Calculations on RuScBa2O6 (Fm-3m) with r2SCAN meta-GGA yield an O2 release energy of 5.32 eV per molecule and a first-stage gravimetric O2 release capacity of 7.7 %.

With r2SCAN meta-GGA, we obtain for PuLaBa2O6 (P21/c) an O2 release energy of 6.17 eV per molecule and a first-stage gravimetric O2 release capacity of 1.1 %.

Calculations on Ti3Mn3MgCuO12 (P1) (species: O2) with r2SCAN meta-GGA yield an O2 release energy of 3.80 eV per molecule and a first-stage gravimetric O2 release capacity of 2.7 %.

Calculations on NaBa2PuO6 (P21/c) with r2SCAN meta-GGA yield an O2 release energy of 4.57 eV per molecule and a first-stage gravimetric O2 release capacity of 3.3 %.

With r2SCAN meta-GGA, we obtain for AgSrO2 (P4/mmm) an O2 release energy of 1.29 eV per molecule and a first-stage gravimetric O2 release capacity of 3.5 %.

With r2SCAN meta-GGA, we obtain for cubic double perovskite OsLuBa2O6 an O2 release energy of 5.58 eV per molecule and a first-stage gravimetric O2 release capacity of 5.4 %.

With r2SCAN meta-GGA, we obtain for AgAc2O4 (I4/mmm) an O2 release energy of 1.87 eV per molecule and a first-stage gravimetric O2 release capacity of 2.6 %.

Calculations on GaZnTlO4 (R3m) with r2SCAN meta-GGA (remark: the crystal is unstable) yield an O2 release energy of 0.95 eV per molecule.

With r2SCAN meta-GGA, we obtain for Na3SrBiO5 (P-1) (remark: the crystal is unstable) an O2 release energy of 2.36 eV per molecule.

With r2SCAN meta-GGA, we obtain for caesium chromate (P-3m1) (remark: the crystal is unstable) an O2 release energy of 5.58 eV per molecule.

With r2SCAN meta-GGA, we obtain for Mn5CuNa4O10 (P-1) (species: O2) an O2 release energy of 4.72 eV per molecule and a first-stage gravimetric O2 release capacity of 2.7 %.

With r2SCAN meta-GGA, we obtain for K2NaBiO4 (P2/c) an O2 release energy of 1.71 eV per molecule and a first-stage gravimetric O2 release capacity of 2.9 %.

With r2SCAN+U, we obtain for potassium ferrate(VI) (Pnma) an O2 release energy of 1.20 eV per molecule and a first-stage gravimetric O2 release capacity of 12.1 %.

Calculations on BiGdRa2O6 (P63mc) with r2SCAN meta-GGA (remark: the crystal is unstable) yield an O2 release energy of 2.42 eV per molecule.

Calculations on barium hypomanganate (R-3m) with a search for the first decomposition (r2SCAN+U), in part estimated by learned potentials (remark: the crystal is unstable) yield an O2 release energy of 0.73 eV per molecule.

Calculations on β-cupric pyrophosphate (C2/m) with r2SCAN meta-GGA yield an O2 release energy of 4.27 eV per molecule and a first-stage gravimetric O2 release capacity of 5.3 %.